Calculated properties

Calculations on the initial intermediate in aqueous-phase V–O bond breaking by H3PO4 in the VO(OH)2–OVO(OH)2 cluster model of V2O5 (3 further explicit waters, etchant at 1 mol/L, a path on which the metal first binds the new group; at this point: with the bond whole and a new group other than water on the metal) with ωB97M-V/SMD//B3LYP-D4 yield a Wiberg bond index of the V–O bond to the leaving group of 0.71, an IAO-derived charge of the vanadium center of 1.44 e and an IAO atomic charge on the departing O atom of -0.75 e.